Relaxed structures from a DFT study of an As vacancy near the interface of Al2O3 on In0.5Ga0.5As(110)

They can include metastable forms and reference structures, such as a clean host or a free molecule. Learned potentials proposed many of the starting structures, and made any amorphous part.

A periodic cell (Al60As53Ga30H4In24O90, charge +3), relaxed in r2SCAN:
261
Lattice="11.849 0 0 0 12.4576 0 0.4713 -0.3127 30.4117" pbc="T T T"
As 1.649 4.105 0.245
As 7.365 8.251 0.205
As 1.694 8.195 0.258
As 1.646 12.409 0.338
As 7.821 4.13 0.429
Ga 3.132 6.111 0.519
Ga 9.091 1.888 0.637
Ga 8.907 6.436 0.659
Ga 8.94 10.029 0.727
Ga 2.761 10.286 0.833
As 7.739 12.277 0.824
Ga 2.772 2.061 0.895
H 8.546 12.297 2.108
In 0.238 4.114 2.455
In 6.145 4.147 2.494
In 0.277 8.209 2.456
In 6.081 8.195 2.485
In 0.189 12.342 2.518
As 4.45 6.156 2.632
As 10.443 6.192 2.583
As 4.434 10.253 2.639
As 10.495 2.018 2.652
As 4.47 2.117 2.665
As 10.449 10.24 2.66
In 5.865 12.397 2.714
As 7.673 4.099 4.642
As 1.754 8.214 4.649
As 7.649 8.226 4.622
Ga 3.082 2.047 4.734
Ga 9.028 2.006 4.667
As 1.69 4.107 4.711
Ga 3.128 6.129 4.694
Ga 9.059 6.16 4.651
Ga 3.09 10.292 4.705
Ga 9.003 10.301 4.673
As 1.75 12.394 4.655
As 7.618 12.402 4.705
In 0.138 -0.052 6.71
In 6.081 4.09 6.73
In 0.12 8.245 6.688
In 6.071 8.213 6.714
As 4.495 10.321 6.742
As 10.379 10.337 6.728
In 6.055 -0.031 6.802
As 4.443 2.045 6.815
As 10.385 2.026 6.759
As 4.455 6.151 6.778
As 10.386 6.167 6.756
In 0.145 4.092 6.853
As 1.729 -0.053 8.796
As 7.66 4.089 8.835
Ga 3.026 6.142 8.792
Ga 9.07 6.129 8.848
As 7.703 8.225 8.786
As 1.718 8.254 8.773
Ga 3.087 10.318 8.757
Ga 9.019 10.33 8.787
As 7.686 -0.026 8.858
Ga 9.071 2.045 8.86
Ga 3.027 2.058 8.858
As 1.635 4.105 9.075
In 11.955 -0.03 10.841
As 4.493 6.149 10.79
In 11.95 8.242 10.823
In 6.091 8.251 10.832
As 4.491 10.325 10.777
As 10.372 10.336 10.845
In 6.046 -0.038 10.899
As 4.437 2.058 10.929
As 10.442 2.098 10.95
As 10.44 6.119 10.941
In 6.117 4.085 10.954
In 0.292 4.109 11.473
Ga 3.182 10.314 12.838
Ga 8.912 10.339 12.832
Ga 3.394 6.601 12.87
As 7.621 8.231 12.942
As 1.709 8.323 12.905
As 1.718 12.304 12.93
As 7.608 -0.022 12.987
Ga 9.025 1.994 12.986
As 7.697 4.113 13.018
Ga 9.042 6.217 12.97
Ga 3.377 1.591 13.06
In 0.316 4.087 14.579
As 10.263 10.271 14.83
As 4.585 10.355 14.84
In 11.836 -0.134 14.909
As 10.501 2.061 14.973
As 4.412 6.13 14.991
As 10.474 6.115 14.983
In 6.052 8.205 15.044
In 11.918 8.298 14.984
In 6.097 4.062 15.087
In 6.21 -0.052 15.242
As 4.483 2.012 15.185
Ga 2.607 6.459 16.668
Ga 3.053 10.365 16.721
As 1.632 -0.066 16.898
Ga 8.925 10.179 16.9
Ga 2.756 2.087 17.011
As 7.953 3.78 17.007
As 1.45 4.285 17.049
Ga 9.069 5.964 17.02
As 1.438 8.531 17.12
As 7.594 8.008 17.164
As 7.89 -0.052 17.266
Ga 9.733 1.785 17.37
H 4.068 10.519 17.918
H 7.157 3.97 18.28
O 3.552 6.622 18.316
O 10.32 10.007 18.261
O 10.936 2.865 18.464
O 9.962 5.557 18.848
O 3.372 1.478 18.86
O 10.459 0.544 18.971
O 4.976 4.07 19.126
Al 11.355 4.497 19.139
Al 10.954 11.377 19.183
Al 2.094 0.15 19.277
Al 3.796 5.29 19.41
O 5.147 9.033 19.532
Al 3.841 7.851 19.558
Al 7.023 8.454 19.608
O 8.031 9.892 19.647
Al 9.729 9.116 19.705
O 0.765 11.203 19.698
O 8.747 7.676 19.852
Al 11.181 1.855 19.987
Al 4.011 2.689 19.972
O 6.253 11.597 20.002
O 2.736 4.088 20.177
Al 8.974 6.043 20.249
O 3.178 11.276 20.199
O 1.102 1.365 20.269
O 0.668 5.679 20.346
O 2.264 8.363 20.313
Al 4.847 10.627 20.29
O 5.924 2.293 20.386
Al 6.234 4.01 20.394
O 7.329 5.392 20.515
O 4.51 6.516 20.51
Al 1.854 10.112 20.509
O 11.271 8.555 20.628
O 10.899 3.618 20.749
O 10.054 10.768 20.733
Al 6.296 0.677 20.765
Al 8.083 11.196 20.762
Al 0.755 7.388 20.865
O 8.033 0.525 21.085
O 6.678 7.954 21.369
Al 1.644 4.608 21.476
Al 5.922 6.325 21.599
O 10.649 1.179 21.665
O 3.538 2.162 21.657
Al 1.853 1.785 21.8
O 5.425 4.502 21.901
O 9.795 5.942 21.862
Al 11.159 9.96 21.959
O 5.21 0.404 22.063
O 1.166 9.971 22.129
O 4.964 10.191 22.06
Al 8.99 1.404 22.226
Al 10.16 4.208 22.253
O 7.74 10.484 22.38
O 1.118 3.202 22.507
Al 6.431 9.257 22.533
O 8.708 3.136 22.604
O 2.61 5.443 22.685
O 0.541 7.054 22.667
Al 11.45 0.419 23.05
O 1.399 0.499 22.954
Al 4.8 1.966 22.998
Al 10.603 7.151 22.997
O 5.18 6.595 23.163
O 10.403 8.881 23.154
Al 4.729 11.593 23.221
Al 4.309 5.028 23.334
O 11.012 11.241 23.284
O 8.914 0.431 23.703
O 11.105 4.396 23.713
Al 1.94 9.66 23.697
O 2.862 8.174 23.798
O 6.421 1.948 23.888
Al 1.941 6.612 23.896
O 4.249 3.413 24.037
Al 7.929 11.38 23.951
O 4.06 0.727 24.15
Al 7.558 3.288 24.117
O 3.197 10.873 24.119
O 6.108 8.743 24.164
O 6.225 11.67 24.176
Al 0.436 3.001 24.291
O 11.155 1.563 24.352
Al 4.5 7.656 24.387
Al 2.32 0.579 24.484
O 10.1 6.723 24.62
Al 10.693 10.034 24.589
O 6.886 4.745 24.654
O 3.571 6.025 24.896
O 0.672 9.675 24.897
O 8.843 10.261 24.949
O 2.034 2.249 24.961
Al 9.482 1.271 25.225
Al 5.961 0.635 25.285
O 8.793 2.91 25.348
Al 11.203 5.345 25.258
O 0.882 6.4 25.377
Al 3.677 2.798 25.58
O 12.05 3.844 25.85
Al 6.53 8.517 25.883
O 2.038 -0.202 26.026
O 7.693 0.445 25.956
Al 3.311 11.021 25.952
O 7.499 7.018 26.062
O 4.794 8.185 26.107
Al 9.248 7.042 26.157
O 4.986 1.801 26.345
Al 6.825 5.317 26.285
O 4.911 11.488 26.306
O 10.755 10.323 26.369
Al 3.76 5.619 26.633
O 2.972 3.996 26.735
O 10.182 5.663 26.765
O 2.5 9.714 26.812
Al 0.637 9.947 26.759
Al 8.96 10.104 26.781
O 10.072 1.409 26.875
O 7.11 9.826 26.916
Al 8.96 3.051 27.149
O 5.349 5.45 27.082
Al 1.162 6.816 27.129
Al 1.297 3.672 27.222
O 9.429 8.377 27.293
O 2.877 6.968 27.433
O 7.709 4.312 27.483
Al 3.718 8.569 27.501
O 12.14 8.277 27.595
Al 7.893 0.335 27.725
Al 5.733 10.738 27.692
Al 1.74 0.333 27.782
O 0.928 1.989 27.818
O 0.732 5.264 27.95
O 0.487 11.471 27.963
O 9.057 11.466 27.988
Al 4.931 1.215 28.095
Al 11.067 1.859 28.235
O 6.256 -0.12 28.307
O 3.358 0.562 28.27
O 8.018 1.988 28.268
O 10.379 3.506 28.314
Al 10.842 5.207 28.346
O 4.709 9.584 28.48
Al 10.647 8.253 28.619
Al 6.928 3.318 28.846
Al 10.709 11.481 28.779
O 5.406 2.573 29.047
O 10.505 6.601 29.365
O 10.689 0.715 29.511
O 10.576 9.811 29.501
H 4.665 5.826 29.783

A periodic cell (Al60As53Ga30H4In24O90, charge +2, net moment 1 μB), relaxed in r2SCAN:
261
Lattice="11.849 0 0 0 12.4576 0 0.4713 -0.3127 30.4117" pbc="T T T"
As 1.612 4.131 0.217
As 1.616 8.232 0.195
As 7.348 8.263 0.196
As 1.621 12.438 0.321
As 7.806 4.148 0.437
Ga 3.071 6.185 0.514
Ga 9.063 1.913 0.662
Ga 8.889 6.458 0.675
Ga 8.922 10.038 0.736
Ga 2.715 10.299 0.836
As 7.716 12.292 0.815
Ga 2.73 2.098 0.906
H 8.524 12.299 2.097
In 0.211 4.123 2.444
In 0.262 8.217 2.442
In 6.106 4.161 2.503
In 6.046 8.201 2.481
In 0.156 12.353 2.505
As 4.419 6.156 2.61
As 10.427 6.197 2.586
As 4.401 10.253 2.622
As 10.473 2.024 2.662
As 4.438 2.12 2.662
As 10.432 10.238 2.658
In 5.83 12.402 2.707
As 7.654 4.093 4.638
As 1.738 8.208 4.628
As 7.626 8.22 4.607
As 1.727 12.387 4.637
Ga 3.05 2.05 4.732
Ga 8.997 2.011 4.678
As 1.672 4.107 4.695
Ga 3.112 6.137 4.687
Ga 9.03 6.168 4.654
Ga 3.068 10.296 4.699
Ga 8.976 10.302 4.667
As 7.594 12.397 4.69
In 0.115 -0.068 6.691
In 6.059 4.074 6.724
In 6.05 8.2 6.703
In 11.949 8.226 6.663
As 4.475 10.3 6.735
As 10.361 10.315 6.717
In 6.035 -0.049 6.79
As 4.424 2.023 6.808
As 10.369 2.003 6.767
In 0.123 4.078 6.836
As 4.44 6.128 6.771
As 10.37 6.144 6.753
Ga 3.072 10.298 8.748
As 1.712 -0.08 8.784
Ga 3.011 2.032 8.845
As 7.647 4.062 8.831
Ga 3.013 6.125 8.781
Ga 9.05 6.113 8.84
As 1.701 8.228 8.752
As 7.688 8.202 8.776
Ga 9.006 10.308 8.774
As 7.668 -0.05 8.85
Ga 9.049 2.023 8.86
As 1.628 4.078 9.06
In 11.944 -0.067 10.826
As 4.486 6.116 10.785
In 6.081 8.223 10.821
In 11.936 8.2 10.797
As 4.475 10.292 10.779
As 10.361 10.298 10.835
In 6.035 -0.072 10.888
As 4.419 2.025 10.928
In 6.102 4.05 10.943
As 10.422 6.077 10.941
As 10.414 2.045 10.972
In 0.266 4.061 11.438
Ga 3.166 10.268 12.831
Ga 8.91 10.301 12.82
Ga 3.4 6.565 12.864
As 7.612 8.197 12.942
As 1.699 8.271 12.883
As 1.708 12.266 12.925
As 7.586 -0.068 12.995
Ga 3.341 1.577 13.043
Ga 8.999 1.953 13.004
As 7.68 4.073 13.022
Ga 9.029 6.178 12.968
In 0.346 4.035 14.546
As 10.28 10.212 14.809
As 4.513 10.272 14.877
In 11.843 12.275 14.91
As 10.501 2.009 14.996
As 10.466 6.043 14.975
As 4.412 6.099 15
In 6.056 8.167 15.044
In 11.921 8.216 14.953
In 6.087 4.019 15.087
In 6.111 -0.122 15.185
As 4.457 1.984 15.18
Ga 2.605 6.441 16.668
Ga 2.964 10.271 16.747
As 1.623 -0.091 16.92
Ga 8.963 10.08 16.866
Ga 2.749 2.071 17.011
As 7.962 3.732 17.033
As 1.456 4.268 17.048
Ga 9.092 5.92 17.027
As 7.949 -0.121 17.093
As 1.342 8.447 17.145
As 7.602 7.954 17.177
Ga 9.788 1.83 17.388
H 3.947 10.357 17.975
H 7.202 3.907 18.331
O 3.572 6.639 18.309
O 10.338 10.019 18.256
O 10.985 2.884 18.486
O 3.385 1.485 18.865
O 9.978 5.556 18.861
O 10.452 0.57 18.966
O 4.99 4.085 19.126
Al 11.391 4.52 19.156
Al 10.971 11.399 19.165
Al 2.111 0.161 19.287
Al 3.811 5.308 19.406
Al 3.868 7.873 19.546
O 5.183 9.049 19.54
Al 7.049 8.462 19.615
O 8.048 9.91 19.637
Al 9.755 9.133 19.704
O 0.774 11.217 19.716
O 8.777 7.694 19.87
Al 11.202 1.872 20.002
Al 4.024 2.703 19.97
O 6.266 11.629 19.967
O 2.753 4.105 20.178
O 3.197 11.294 20.206
O 1.118 1.374 20.28
O 0.687 5.692 20.346
Al 8.992 6.055 20.257
O 2.292 8.382 20.308
Al 4.871 10.646 20.289
O 5.943 2.305 20.381
Al 6.25 4.024 20.392
O 7.345 5.407 20.516
O 4.529 6.534 20.504
Al 1.875 10.127 20.513
O 11.3 8.577 20.621
O 10.071 10.784 20.724
Al 6.31 0.689 20.768
O 10.923 3.631 20.766
Al 8.115 11.205 20.764
Al 0.779 7.406 20.86
O 8.05 0.535 21.08
O 6.702 7.965 21.375
Al 1.662 4.619 21.482
Al 5.936 6.339 21.6
O 10.662 1.186 21.666
O 3.556 2.175 21.657
Al 1.872 1.795 21.811
O 5.439 4.517 21.898
O 9.813 5.951 21.87
Al 11.184 9.975 21.952
O 5.222 0.411 22.059
O 1.191 9.98 22.132
O 4.987 10.207 22.055
Al 9.003 1.414 22.228
Al 10.178 4.219 22.266
O 7.756 10.498 22.375
O 1.137 3.214 22.513
Al 6.449 9.269 22.536
O 8.724 3.146 22.604
O 2.629 5.455 22.685
O 0.562 7.064 22.662
O 1.413 0.507 22.96
Al 4.813 1.973 23.003
Al 10.625 7.161 23.003
Al 11.464 0.43 23.055
O 10.42 8.891 23.139
O 5.195 6.607 23.164
Al 4.74 11.603 23.224
Al 4.327 5.038 23.341
O 11.027 11.25 23.276
O 8.933 0.44 23.702
O 11.122 4.406 23.725
Al 1.96 9.669 23.704
O 2.88 8.182 23.798
O 6.436 1.954 23.882
Al 1.959 6.622 23.901
O 4.264 3.422 24.039
Al 7.945 11.392 23.953
O 4.069 0.731 24.143
Al 7.569 3.295 24.119
O 3.216 10.878 24.126
O 6.121 8.756 24.165
O 6.242 11.682 24.167
Al 0.454 3.011 24.306
O 11.168 1.574 24.354
Al 4.516 7.665 24.392
Al 2.331 0.587 24.495
O 6.899 4.757 24.645
O 10.123 6.739 24.626
Al 10.706 10.039 24.579
O 3.587 6.031 24.896
O 0.684 9.68 24.89
O 8.853 10.261 24.938
O 2.052 2.259 24.958
Al 9.492 1.28 25.232
Al 5.973 0.632 25.294
O 8.805 2.92 25.345
Al 11.224 5.355 25.272
O 0.9 6.412 25.377
Al 3.688 2.811 25.587
O 12.074 3.854 25.863
Al 6.545 8.528 25.886
O 2.045 -0.194 26.034
O 7.713 0.45 25.95
Al 3.326 11.039 25.966
O 7.517 7.03 26.055
O 4.809 8.194 26.108
Al 9.267 7.055 26.164
O 5.001 1.811 26.336
Al 6.842 5.329 26.278
O 10.765 10.337 26.349
O 4.936 11.505 26.292
Al 3.77 5.628 26.638
O 2.98 4.005 26.742
O 10.193 5.67 26.767
O 2.512 9.725 26.808
Al 0.643 9.962 26.757
Al 8.979 10.115 26.778
O 10.084 1.426 26.878
O 7.128 9.841 26.908
O 5.363 5.458 27.067
Al 1.172 6.835 27.135
Al 8.978 3.068 27.151
Al 1.308 3.683 27.255
O 9.443 8.392 27.294
O 2.89 6.981 27.424
O 7.727 4.33 27.476
Al 3.728 8.581 27.504
O 12.139 8.293 27.578
Al 7.917 0.351 27.725
Al 5.753 10.755 27.687
Al 1.749 0.33 27.818
O 0.938 1.989 27.822
O 0.737 5.287 27.95
O 0.485 11.47 27.959
O 9.075 11.478 27.979
Al 4.948 1.231 28.093
O 3.385 0.555 28.245
Al 11.077 1.867 28.249
O 6.276 -0.103 28.296
O 8.027 2.006 28.258
O 10.395 3.519 28.313
Al 10.85 5.223 28.359
O 4.726 9.604 28.463
Al 10.661 8.267 28.631
Al 6.941 3.339 28.847
Al 10.717 11.493 28.801
O 5.416 2.599 29.024
O 10.505 6.617 29.364
O 10.687 0.723 29.515
O 10.575 9.824 29.506
H 4.617 5.862 29.783

A periodic cell (Al60As53Ga30H4In24O90, charge -3), relaxed in r2SCAN:
261
Lattice="11.849 0 0 0 12.4576 0 0.4713 -0.3127 30.4117" pbc="T T T"
As 1.653 8.438 0.228
As 7.341 8.481 0.216
As 1.677 0.194 0.342
As 1.662 4.298 0.293
As 7.71 0.045 0.448
Ga 9.688 2.793 0.549
As 7.645 4.387 0.502
Ga 3.083 6.376 0.572
Ga 8.772 6.598 0.651
Ga 8.856 10.318 0.692
Ga 2.731 10.502 0.933
Ga 2.821 2.285 0.986
H 8.758 0.771 1.29
In 0.208 8.432 2.434
In 6.09 0.09 2.518
In 0.125 0.157 2.488
In 0.249 4.311 2.525
As 10.396 6.375 2.55
In 6.037 8.409 2.491
In 6.041 4.356 2.573
As 10.414 10.482 2.612
As 4.526 2.211 2.733
As 4.401 6.378 2.671
As 4.449 10.506 2.686
As 10.459 2.265 2.845
Ga 9.029 6.368 4.646
As 1.7 8.442 4.64
As 7.644 8.44 4.608
As 1.7 0.127 4.661
As 7.635 0.132 4.684
As 1.732 4.303 4.725
As 7.651 4.289 4.676
Ga 3.093 6.381 4.722
Ga 9.021 10.516 4.665
Ga 3.087 2.204 4.776
Ga 9.012 2.212 4.806
Ga 3.079 10.52 4.751
In 6.073 8.426 6.714
In 11.936 8.436 6.707
In 0.122 0.117 6.756
In 6.077 0.149 6.804
In 6.063 4.26 6.766
In 11.95 4.259 6.796
As 4.476 6.35 6.752
As 10.354 6.339 6.751
As 4.472 10.508 6.809
As 10.333 10.518 6.768
As 4.433 2.195 6.873
As 10.357 2.183 6.887
Ga 3.076 6.294 8.758
Ga 9.009 6.3 8.843
As 1.686 8.381 8.788
As 7.656 8.399 8.817
Ga 3.057 10.453 8.848
Ga 8.946 10.531 8.83
As 1.691 0.078 8.869
Ga 3.033 2.181 8.949
As 7.615 4.233 8.9
As 1.673 4.253 8.915
As 7.612 0.19 8.961
Ga 9.095 2.235 9.009
As 4.409 6.266 10.808
In 11.882 8.434 10.84
As 10.389 6.265 10.908
In 6.03 8.316 10.874
As 4.457 10.418 10.9
As 10.297 10.513 10.876
In 5.903 0.146 11.011
In 11.934 0.13 10.958
In 5.946 4.149 10.951
As 10.555 2.368 11.078
As 4.199 2.182 11.158
In 0.568 4.566 11.34
Ga 2.697 6.119 12.586
As 1.678 8.349 12.874
Ga 8.83 10.372 12.867
Ga 9.012 2.04 13.005
As 7.557 4.09 13.032
Ga 8.996 6.128 12.951
As 7.589 8.196 12.977
Ga 3.147 10.327 12.983
As 1.708 12.32 13.026
As 7.532 0.017 13.063
Ga 2.769 2.077 13.358
In 0.681 3.653 14.641
As 4.133 6.026 14.747
As 10.565 5.785 14.841
In 11.771 8.09 14.787
As 10.197 10.151 14.85
In 11.791 12.183 14.942
As 10.511 1.975 14.977
In 5.903 8.03 15.001
In 5.886 4.051 15.093
As 4.502 10.242 15.082
As 4.45 1.884 15.234
In 6.218 -0.111 15.389
Ga 2.523 6.267 16.599
Ga 2.732 9.891 16.768
As 7.87 3.784 16.927
Ga 9.119 5.896 16.895
Ga 8.91 10.174 16.924
As 1.643 12.168 16.983
Ga 2.84 1.888 17.074
As 7.585 7.92 17.113
As 1.054 8.136 17.063
Ga 9.561 1.79 17.229
As 1.48 4.065 17.229
As 7.864 -0.074 17.464
O 3.574 6.569 18.179
H 3.473 9.397 18.2
H 7.245 3.934 18.301
O 10.355 9.909 18.271
O 10.774 2.713 18.448
O 9.986 5.446 18.796
O 3.421 1.357 18.942
Al 11.338 4.329 19.042
O 10.472 0.375 19.097
O 4.987 4.002 19.09
Al 11.024 11.254 19.197
Al 2.117 0.049 19.321
Al 3.81 5.26 19.319
Al 3.868 7.901 19.324
Al 7.078 8.367 19.585
O 5.275 8.999 19.552
Al 9.772 9.028 19.713
O 8.081 9.802 19.657
O 8.798 7.585 19.832
O 0.818 11.082 19.776
Al 11.151 1.731 19.971
Al 4.029 2.642 19.99
O 6.307 11.515 20.067
O 2.802 4.05 20.188
Al 9.014 5.943 20.192
O 3.256 11.17 20.207
O 1.109 1.286 20.271
Al 6.252 3.961 20.342
O 2.302 8.267 20.28
O 5.948 2.242 20.411
O 0.708 5.61 20.355
O 4.551 6.529 20.358
Al 4.921 10.537 20.365
O 7.359 5.321 20.476
Al 1.939 9.999 20.53
O 10.934 3.524 20.71
O 11.307 8.457 20.651
Al 8.135 11.134 20.739
Al 6.336 0.62 20.776
Al 0.81 7.304 20.837
O 10.095 10.652 20.759
O 8.062 0.457 21.143
O 6.742 7.873 21.369
Al 1.671 4.546 21.452
Al 5.892 6.291 21.518
O 10.675 1.14 21.724
O 3.552 2.097 21.673
Al 1.86 1.722 21.797
O 5.411 4.478 21.832
O 9.837 5.856 21.816
Al 11.223 9.877 21.962
O 5.233 0.332 22.066
O 1.234 9.872 22.148
O 5.012 10.109 22.117
Al 10.206 4.126 22.214
Al 9.019 1.341 22.276
O 7.788 10.405 22.37
O 1.136 3.145 22.494
Al 6.492 9.169 22.532
O 8.739 3.078 22.602
O 2.636 5.37 22.673
O 0.581 6.983 22.656
Al 10.641 7.081 22.944
O 1.414 0.437 22.955
Al 4.824 1.887 23.006
Al 11.466 0.358 23.093
O 5.172 6.544 23.102
O 10.449 8.808 23.157
Al 4.333 4.959 23.299
O 11.07 11.164 23.291
Al 4.773 11.534 23.26
O 11.123 4.312 23.692
Al 1.993 9.587 23.722
O 8.967 0.362 23.753
O 2.9 8.095 23.799
O 6.462 1.884 23.88
Al 1.968 6.54 23.875
Al 7.988 11.306 23.922
O 4.291 3.352 24.026
O 4.076 0.66 24.142
Al 7.602 3.221 24.119
O 3.234 10.808 24.129
O 6.154 8.652 24.157
O 6.3 11.635 24.174
Al 0.458 2.931 24.293
O 11.193 1.481 24.413
Al 4.532 7.566 24.372
Al 2.336 0.523 24.485
O 6.907 4.68 24.624
O 10.108 6.632 24.553
Al 10.743 9.965 24.596
O 2.068 2.2 24.926
O 3.607 5.937 24.875
O 0.693 9.562 24.885
O 8.899 10.19 24.921
Al 11.232 5.278 25.229
Al 6.038 0.574 25.331
Al 9.492 1.191 25.328
O 8.827 2.852 25.349
O 0.912 6.336 25.345
Al 3.694 2.74 25.575
O 12.097 3.801 25.824
Al 6.553 8.419 25.875
O 2.036 -0.249 26.013
O 7.74 0.428 26.029
O 7.525 6.931 26.034
Al 3.33 11.009 25.981
Al 9.276 6.977 26.095
O 4.839 8.048 26.092
O 4.961 11.437 26.244
O 5.021 1.761 26.324
Al 6.846 5.235 26.265
O 10.809 10.289 26.388
Al 3.766 5.529 26.62
O 2.959 3.919 26.733
O 10.248 5.662 26.726
O 2.579 9.591 26.704
Al 0.722 9.817 26.734
Al 8.959 10.03 26.742
O 7.123 9.75 26.857
O 10.059 1.379 26.981
O 5.359 5.341 27.046
Al 1.181 6.727 27.106
Al 8.988 2.991 27.168
O 9.451 8.318 27.21
Al 1.268 3.581 27.253
O 2.897 6.887 27.407
O 7.74 4.281 27.465
O 12.15 8.178 27.545
Al 3.761 8.482 27.47
Al 5.775 10.7 27.641
Al 1.713 0.254 27.886
Al 7.969 0.305 27.857
O 0.904 1.931 27.872
O 0.74 5.21 27.943
O 0.699 11.196 27.925
O 9.061 11.356 27.903
Al 4.952 1.18 28.087
O 3.396 0.467 28.163
O 10.398 3.519 28.19
O 6.258 -0.157 28.257
O 8.009 1.998 28.312
Al 10.843 5.186 28.333
O 4.753 9.534 28.395
Al 11.028 1.801 28.508
Al 10.817 11.263 28.538
Al 10.644 8.188 28.585
Al 6.936 3.328 28.879
O 5.406 2.558 29.018
O 10.965 0.301 29.332
O 10.461 6.571 29.332
O 10.568 9.719 29.432
H 4.622 6.067 29.828
